Simulation summary

K3SbTe3 in R3m by DFT-r2SCAN => lowest optical phonon at the zone centre (negative if imaginary) 45.44 cm⁻¹
RbK3S2 in P-4m2 by MACE-MPA-0 (machine-learned potential) => lowest optical phonon at the zone centre (negative if imaginary) 50.58 cm⁻¹
Ti2Si3C5 in P3m1 by MACE-MPA-0 (machine-learned potential) => lowest optical phonon at the zone centre (negative if imaginary) 100.5 cm⁻¹
Na3Sr3AsSb2 in P-62m, at 4.5 GPa by DFT-PBEsol => lowest optical phonon at the zone centre (negative if imaginary) 96.13 cm⁻¹
ZnCdO2 in P4/mmm, +3.6% uniaxial strain along [001], other dimensions held by PBEsol+U => lowest optical phonon at the zone centre (negative if imaginary) -216.1 cm⁻¹
CsKRb2Te2 in P-3m1 by DFT-r2SCAN => lowest optical phonon at the zone centre (negative if imaginary) 39.77 cm⁻¹, mean electronic relative permittivity 3.995, long-wavelength refractive index (mean over directions) 1.999
W2GaC in P63/mmc, at 6 GPa by DFT-HSE06 => lowest optical phonon at the zone centre (negative if imaginary) 62.00 cm⁻¹
chalcopyrite AuInTe2 by SOGGA => lowest optical phonon at the zone centre (negative if imaginary) 22.20 cm⁻¹
In4GaAlN6 in P3m1 by PET-OMAD-S+D3(BJ) (machine-learned potential) => lowest optical phonon at the zone centre (negative if imaginary) 48.07 cm⁻¹, mean lattice thermal conductivity at 300 K 50.66 W/(m K), lattice thermal conductivity across the c axis at 300 K 57.02 W/(m K), lattice thermal conductivity along the c axis at 300 K 37.92 W/(m K), mean lattice thermal conductivity at 300 K with a single isotope of each element 51.44 W/(m K)
Ti2WGe2Si4 in C222 by PET-MAD-S 1.6 (machine-learned potential) => lowest optical phonon at the zone centre (negative if imaginary) 149.4 cm⁻¹
delta1-MoN, +2.25% shear strain between [1-100] and [11-20] by PET-MAD-S 1.6 (machine-learned potential) => lowest optical phonon at the zone centre (negative if imaginary) 307.5 cm⁻¹
cubic LiZnSb by PET-OMAD-S (machine-learned potential) => lowest optical phonon at the zone centre (negative if imaginary) 152.3 cm⁻¹
Mn2CoGe in F-43m, +1.5% uniaxial strain along [001], other dimensions held by CHGNet 0.3.0 (machine-learned potential) => lowest optical phonon at the zone centre (negative if imaginary) -50.91 cm⁻¹
CaSiF6 in Fm-3m by DFT-r2SCAN => lowest optical phonon at the zone centre (negative if imaginary) -33.98 cm⁻¹, mean electronic relative permittivity 1.784, long-wavelength refractive index (mean over directions) 1.335, birefringence (extraordinary less ordinary index) 0.000
NaAgF2 in R-3m by DFT-r2SCAN => lowest optical phonon at the zone centre (negative if imaginary) 83.46 cm⁻¹, mean electronic relative permittivity 3.005, long-wavelength refractive index (mean over directions) 1.734, birefringence (extraordinary less ordinary index) -0.195
MgCdPt2In2 in P-4m2, -2% biaxial strain in the (001) plane by PET-OMAD-S (machine-learned potential) => lowest optical phonon at the zone centre (negative if imaginary) 69.19 cm⁻¹